Simulation summary

## KLiO [P4/nmm, no. 129], temperature: 300
r2SCAN results
lattice thermal conductivity in its best direction at 300 K by the Boltzmann equation in r2SCAN: 4.50 W/(m K)
lattice thermal conductivity in its worst direction at 300 K by the Boltzmann equation in r2SCAN: 2.10 W/(m K)
ratio of the best direction's lattice thermal conductivity to the worst's at 300 K by the Boltzmann equation in r2SCAN: 2.14
mean lattice thermal conductivity with one isotope of each element at 300 K by the Boltzmann equation in r2SCAN: 3.73 W/(m K)
mean width of the phonons, as a share of their frequency, at 300 K by the Boltzmann equation in r2SCAN: 4.9 %
free path beyond which half of the heat is carried at 300 K by the Boltzmann equation in r2SCAN: 5.7 nm

## NaZnP [P4/nmm, no. 129]
r2SCAN results
lattice thermal conductivity in its best direction at 300 K by the Boltzmann equation in r2SCAN: 3.60 W/(m K)
free path beyond which half of the heat is carried at 300 K by the Boltzmann equation in r2SCAN: 18.3 nm
mean lattice thermal conductivity with one isotope of each element at 300 K by the Boltzmann equation in r2SCAN: 3.18 W/(m K)